First-principles data

With B2GP-PLYP-D3(BJ)//ωB97X-D3(BJ), we obtain for gaseous MnCp(C2H4)(CO)2 (name: dicarbonyl(cyclopentadienyl)(ethylene)manganese) (remark: not checked against measurements; the double hybrid and the other functionals disagree) an adiabatic IP of 7.85 eV. Calculations on gaseous Cu(hfac)2 (name: bis(hexafluoroacetylacetonato)copper) with B2GP-PLYP-D3(BJ)//ωB97X-D3(BJ) (remark: not checked against measurements; a ground state's spin is unsure) yield an adiabatic IP of 9.68 eV. Calculations on gaseous Ti(MeCp)H2 (name: dihydrido(methylcyclopentadienyl)titanium) with ωB97M-V//ωB97X-D3(BJ) (remark: not checked against measurements) yield an IE_ad (rearranged cation structure) of 6.31 eV. With CCSD(T)//ωB97X-D3(BJ), we obtain for gaseous SnCl3(OSiH3) (name: trichloro(siloxo)tin) (remark: not checked against measurements; the ion is at best metastable) an adiabatic IP of 10.70 eV.